{"compound": "CaPdCl6", "space_group": "R-3", "method": "r2SCAN+rVV10", "mass density [g/cc]": 3.15, "cohesive energy of the solid [eV per atom]": 3.19}
{"compound": "γ-caesium lead iodide", "space_group": "Pnma, no. 62", "method": "PBE", "mass density [g/cc]": 4.94, "energy above the convex hull of competing phases [meV atom⁻¹]": -9, "cohesive energy of the solid [eV per atom]": 2.57}
{"compound": "ZrBrCl", "space_group": "R3m, no. 160", "method": "r2SCAN+rVV10", "mass density [g/cc]": 4.95, "energy above the convex hull of competing phases [meV atom⁻¹]": 3, "cohesive energy of the solid [eV per atom]": 4.69}
{"compound": "bromine nitrate", "space_group": "Cmc21, no. 36", "method": "r2SCAN+D4", "net magnetization [Bohr magnetons per atom]": 0.0}
{"compound": "CuZn2GaSe4", "space_group": "Pmn21, no. 31", "method": "r2SCAN+rVV10", "formation enthalpy [eV per atom]": -0.7}
{"compound": "Ag6V2O7", "space_group": "P1, no. 1", "method": "r²SCAN", "net magnetization [Bohr magnetons per atom]": 0.0}
{"compound": "MoS2", "space_group": "C2/m", "method": "r2SCAN+rVV10", "calculated E_gap [eV]": 0.0}
{"compound": "CaCd2ZnPo4", "space_group": "I-42m", "method": "r2SCAN+rVV10", "cell volume per atom [A^3/atom]": 38}